At the ωB97M-V/SMD//B3LYP-D4 level, the first transition state in the aqueous cleavage of the Si-O bond of Si(OH)3-OH by F⁻ (4 further explicit waters, etchant at 1 mol/L, associative path; at this point: Si-F forms) shows a Si–O(leaving group) Wiberg bond index of 0.71, an IAO charge on the central Si atom of 1.90 e, a leaving O atom charge (IAO) of -0.93 e and a WBI of the forming Si–F bond of 0.24.
At the ωB97M-V/SMD//B3LYP-D4 level, the second transition state in the aqueous cleavage of the Si-O bond of Si(OH)F2-OSiH3 (a cluster model of SiO2) by H3PO4 (no further explicit waters, etchant at 1 mol/L, associative path; at this point: H transfer) shows a Si–O(leaving group) Wiberg bond index of 0.48, an IAO charge on the central Si atom of 1.99 e and a leaving O atom charge (IAO) of -0.94 e.
At the ωB97M-V/SMD//B3LYP-D4 level, the intermediate in the aqueous cleavage of the Si-O bond of Si(OH)3-OH by OH⁻ (6 further explicit waters, etchant at 1 mol/L, associative path; at this point: adduct) shows a Si–O(leaving group) Wiberg bond index of 0.55, an IAO charge on the central Si atom of 1.86 e and a leaving O atom charge (IAO) of -0.91 e.
According to ωB97M-V/SMD//B3LYP-D4, the intermediate in the aqueous cleavage of the Si-O bond of SiF-O at a corner of the cube Si8O12, whose other corners bear H (a cluster model of SiO2) by water (3 further explicit waters, in pure water, associative path; at this point: adduct) has a Si–O(leaving group) Wiberg bond index of 0.61, an IAO charge on the central Si atom of 1.95 e and a leaving O atom charge (IAO) of -1.01 e.
According to ωB97M-V/SMD//B3LYP-D4, the fourth transition state in the aqueous cleavage of the Si-O bond of SiF3-OAl(OH)3⁻ (a cluster model of a silicate of Al) by HF (3 further explicit waters, etchant at 1 mol/L, associative path; at this point: H transfer) has a Si–O(leaving group) Wiberg bond index of 0.42, an IAO charge on the central Si atom of 2.00 e and a leaving O atom charge (IAO) of -0.86 e.
At the ωB97M-V/SMD//B3LYP-D4 level, the intermediate in the aqueous cleavage of the Si-O bond of Si(OH)2-O in the ring Si(OH)2O(SiH2O) (a cluster model of strained SiO2) by HF2⁻ with NH4⁺ (3 further explicit waters, etchant at 1 mol/L, its parts already together, associative path; at this point: adduct) shows a Si–O(leaving group) Wiberg bond index of 0.47, an IAO charge on the central Si atom of 1.90 e, a leaving O atom charge (IAO) of -1.04 e and a Si-F WBO (newly formed bond) of 0.52.
At the ωB97M-V/SMD//B3LYP-D4 level, the first-formed intermediate in the aqueous reaction of H2F3⁻ with the SiO2 model cluster Si(OSiH3)(OH)F-OSiH3 that breaks the silicon–oxygen bond (3 further explicit waters, etchant at 1 mol/L, associative path; at this point: adduct) shows a Si–O(leaving group) Wiberg bond index of 0.65, an IAO charge on the central Si atom of 1.94 e and a leaving O atom charge (IAO) of -1.00 e.
According to ωB97M-V/SMD//B3LYP-D4, transition state 2 along the aqueous H2F3⁻ pathway cleaving Si-O in Si(CH3)2(OH)-OSi(OH)3, a cluster representing a low-k organosilicate (3 further explicit waters, etchant at 1 mol/L, associative path; at this point: Si-O breaks) has a Si–O(leaving group) Wiberg bond index of 0.22, an IAO charge on the central Si atom of 1.72 e and a leaving O atom charge (IAO) of -0.89 e.
At the ωB97M-V/SMD//B3LYP-D4 level, the second intermediate in the aqueous cleavage of the Si-O bond of Si(OH)2F-OH by acid hydrolysis with H3O⁺ (3 further explicit waters, etchant at 1 mol/L, associative path; at this point: adduct) shows a Si–O(leaving group) Wiberg bond index of 0.57, an IAO charge on the central Si atom of 1.96 e and a leaving O atom charge (IAO) of -0.74 e.
At the ωB97M-V/SMD//B3LYP-D4 level, the first transition state of Si-O bond breaking in the aqueous etching of SiO2 by HF (modeled with the Si(OH)2F-OSiH3 cluster) (2 further explicit waters, etchant at 1 mol/L, associative path; at this point: Si-F forms and 2 H transfers) shows a Si–O(leaving group) Wiberg bond index of 0.73, an IAO charge on the central Si atom of 1.97 e, a leaving O atom charge (IAO) of -1.02 e and a WBI of the forming Si–F bond of 0.19.
At the ωB97M-V/SMD//B3LYP-D4 level, the second intermediate in the aqueous cleavage of the Si-O bond of Si(OH)3-OSi(CH3)3 (a cluster model of a silylated oxide or low-k film) by HF with H3O⁺ (3 further explicit waters, etchant at 1 mol/L, its parts already together, associative path; at this point: adduct) shows a Si–O(leaving group) Wiberg bond index of 0.44, an IAO charge on the central Si atom of 1.94 e, a leaving O atom charge (IAO) of -0.83 e and a Si-F WBO (newly formed bond) of 0.52.
According to ωB97M-V/SMD//B3LYP-D4, the third transition state in the aqueous cleavage of the Si-O bond of Si(OSiH3)F2-OSiH3 (a cluster model of SiO2) by acid hydrolysis with H3O⁺ (1 further explicit water, etchant at 1 mol/L, associative path; at this point: H transfer) has a Si–O(leaving group) Wiberg bond index of 0.75, an IAO charge on the central Si atom of 2.02 e and a leaving O atom charge (IAO) of -1.02 e.
At the ωB97M-V/SMD//B3LYP-D4 level, the first transition state in the aqueous cleavage of the Si-O bond of SiF3-OGa(OH)2(H2O) (a cluster model of a silicate of Ga) by OH⁻ (3 further explicit waters, etchant at 1 mol/L, associative path; at this point: Si-O forms) shows a Si–O(leaving group) Wiberg bond index of 0.88, an IAO charge on the central Si atom of 2.06 e, a leaving O atom charge (IAO) of -1.02 e and a WBI of the forming Si–O bond of 0.16.
According to ωB97M-V/SMD//B3LYP-D4, the first intermediate on the H3O⁺ acid-hydrolysis route for aqueous cleavage of the Si–O bond of Si(OSiH3)(OH)2–OSiH3 (cluster model of SiO2) (6 further explicit waters, etchant at 1 mol/L, associative path; at this point: adduct) has a Si–O(leaving group) Wiberg bond index of 0.57, an IAO charge on the central Si atom of 1.87 e and a leaving O atom charge (IAO) of -1.01 e.
According to ωB97M-V/SMD//B3LYP-D4, the second transition state in the aqueous cleavage of the Si-O bond of Si(CH=CH2)(CH3)2-OSiH3 (a cluster model of a silylated oxide or low-k film) by F⁻ (3 further explicit waters, etchant at 1 mol/L, associative path; at this point: Si-O breaks) has a Si–O(leaving group) Wiberg bond index of 0.20, an IAO charge on the central Si atom of 1.57 e and a leaving O atom charge (IAO) of -1.02 e.
According to ωB97M-V/SMD//B3LYP-D4, the first transition state in the aqueous cleavage of the Si-O bond of SiF3-OSn(OH)3 (a cluster model of a silicate of Sn) by water (helped by H3PO4) (3 further explicit waters, etchant at 1 mol/L, associative path; at this point: Si-O forms) has a Si–O(leaving group) Wiberg bond index of 0.85, an IAO charge on the central Si atom of 2.04 e, a leaving O atom charge (IAO) of -1.04 e and a WBI of the forming Si–O bond of 0.22.
At the ωB97M-V/SMD//B3LYP-D4 level, transition state 1 of the Si(OH)F2-OSiH3 + OH⁻ reaction in water (Si–O scission, cluster model of SiO2) (1 further explicit water, etchant at 1 mol/L, associative path; at this point: Si-O forms and 2 H transfers) shows a Si–O(leaving group) Wiberg bond index of 0.68, an IAO charge on the central Si atom of 1.96 e, a leaving O atom charge (IAO) of -1.03 e and a WBI of the forming Si–O bond of 0.27.
At the ωB97M-V/SMD//B3LYP-D4 level, the second transition state in the aqueous cleavage of the Si-O bond of Si(OH)3-OB(OH)2 (a cluster model of borosilicate glass) by two HF (3 further explicit waters, etchant at 1 mol/L, its parts already together, associative path; at this point: H transfer) shows a Si–O(leaving group) Wiberg bond index of 0.42, an IAO charge on the central Si atom of 1.93 e and a leaving O atom charge (IAO) of -0.78 e.
According to ωB97M-V/SMD//B3LYP-D4, the second intermediate in Si–O bond cleavage of Si(OSiH3)3-OH (SiO2 cluster model) by NH3 in water (3 further explicit waters, etchant at 1 mol/L, associative path; at this point: adduct) has a Si–O(leaving group) Wiberg bond index of 0.66 and a Si-N WBO (newly formed bond) of 0.73.
At the ωB97M-V/SMD//B3LYP-D4 level, the second intermediate in Si–O bond cleavage of Si(OH)2F-OSiH3 (SiO2 cluster model) by H3PO4 in water (1 further explicit water, etchant at 1 mol/L, associative path; at this point: adduct) shows a Si–O(leaving group) Wiberg bond index of 0.33, an IAO charge on the central Si atom of 1.95 e and a leaving O atom charge (IAO) of -0.85 e.
At the ωB97M-V/SMD//B3LYP-D4 level, the second transition state in the aqueous cleavage of the Si-O bond of Si(OH)3-OSi(OH)2F (a cluster model of SiO2) by OH⁻ (3 further explicit waters, etchant at 1 mol/L, associative path; at this point: Si-O breaks) shows a Si–O(leaving group) Wiberg bond index of 0.26, an IAO charge on the central Si atom of 1.88 e and a leaving O atom charge (IAO) of -1.05 e.
According to ωB97M-V/SMD//B3LYP-D4, the second transition state in the aqueous cleavage of the Si-O bond of SiF3-OAl(OH)3⁻ (a cluster model of a silicate of Al) by acid hydrolysis with H3O⁺ (3 further explicit waters, etchant at 1 mol/L, associative path; at this point: H transfer) has a Si–O(leaving group) Wiberg bond index of 0.61, an IAO charge on the central Si atom of 2.01 e and a leaving O atom charge (IAO) of -0.96 e.
At the ωB97M-V/SMD//B3LYP-D4 level, the first reaction intermediate formed when HF breaks the Si-O bond of SiF3-OSi(OH)3 (a model cluster for SiO2) in water (4 further explicit waters, etchant at 1 mol/L, associative path; at this point: adduct) shows a Si–O(leaving group) Wiberg bond index of 0.68, an IAO charge on the central Si atom of 2.05 e and a leaving O atom charge (IAO) of -1.03 e.
At the ωB97M-V/SMD//B3LYP-D4 level, Si(OH)3-OSi(NH2)3 in an aqueous medium (reactant state, dash marks the bond to be attacked) shows a Si–O(leaving group) Wiberg bond index of 0.72, an IAO charge on the central Si atom of 1.95 e, a leaving O atom charge (IAO) of -1.03 e, a HOMO energy of -9.578 eV and a lowest unoccupied molecular orbital (LUMO) energy (state may be diffuse) of 0.594 eV.